Cu₃Mn₃Te₈ [R3̄m] / DFT (r2SCAN) / enthalpy of formation -0.28 eV/atom
Yb₅Si₃ [I4/mcm], (001) surface / DFT (r2SCAN) / work function Φ 3.87 eV
ErPdSi [Pmmn] / DFT (r2SCAN) / modulus of rigidity 60 GPa / elastic modulus 154 GPa
Hf₃Te₂ [I4/mmm] / optB86b-vdW / ρ 10.73 g/cm3 / decomposition energy (negative if stable) -14 meV atom⁻¹ / Fermi-level density of states 0.47 per eV per atom